Calculated properties

The reaction O-H* + Ru(EtCp)2 → O-Ru(EtCp)* + EtCpH (Ru(EtCp)2 = bis(ethylcyclopentadienyl)ruthenium) at a full inhibitor layer of hexamethyldisilazane (bound by SiMe3(NHSiMe3) + H* → SiC3H9* + SiC3H11N; 2.8 per nm²), less one molecule per cell, on a-SiO2 (4.1 OH/nm²) (1.45 nm² cell, gas at 10 Pa) was studied in transition-state theory on ωB97M-V//r²SCAN+rVV10 (remark: not checked against measurements; one patch of a glass that a learned potential made; the slab has a lower form; with estimated vibrations), where its log₁₀ of the net reaction rate per surface site (s⁻¹) at 150 °C, side reactions ignored equals -25.0, its log₁₀ of the net reaction rate per surface site (s⁻¹) at 250 °C, side reactions ignored equals -20.9 and its log₁₀ of the net reaction rate per surface site (s⁻¹) at 350 °C, side reactions ignored equals -18.0.